| crystal | symmetry | system | functional | result | measured |
|---|---|---|---|---|---|
| MnS2 | P21/m | - | vdW-DF3-opt2 | density 4.00 g/cm³; energy above competing phases 36 meV/atom; states at Fermi level 0.25 per eV per atom | MnS2 (hauerite (pyrite type), Pa-3): density = 3.463 g/cm³ (natural mineral, specific gravity) |
| orthorhombic Bi2TeO6 | Cmce | - | r2SCAN meta-GGA | density 8.83 g/cm³; energy above competing phases 8 meV/atom; cohesive energy 3.90 eV/atom | - |
| triclinic HfTaMoSe6 | P-1 | - | r2SCAN+rVV10 | density 7.46 g/cm³; energy above competing phases 74 meV/atom; cohesive energy 5.15 eV/atom | - |
| tetragonal Co4Ga | I4/m | - | r2SCAN meta-GGA | density 8.91 g/cm³; energy above competing phases 44 meV/atom; cohesive energy 4.38 eV/atom; states at Fermi level 0.68 per eV per atom | - |
| Mg7NiMn6O14 | R-3 | - | r2SCAN+U | density 4.63 g/cm³ | - |
| triclinic Zr3O7 | P-1 | - | r2SCAN+rVV10 | density 5.31 g/cm³; energy above competing phases 45 meV/atom; cohesive energy 7.17 eV/atom | - |
| tetragonal Ti7Co3Zn2C7 | P4/mmm | - | DFT (PBEsol) | density 6.12 g/cm³; energy above competing phases 45 meV/atom; states at Fermi level 0.46 per eV per atom | - |
| orthorhombic BaNb2Co2As4 | Amm2 | spin-paired calculation | r2SCAN meta-GGA | density 6.85 g/cm³; cohesive energy 4.56 eV/atom; states at Fermi level 0.597 per eV per atom | - |